At the r²SCAN level, AlAs3O9 (Cc) shows a largest squared electromechanical coupling factor for thickness-shear vibration of 0.6 %, a maximum e31,f of a clamped film of 0.16 C m⁻² and a maximum piezoelectric energy-harvesting figure of merit (FOM) of 0.45 GPa.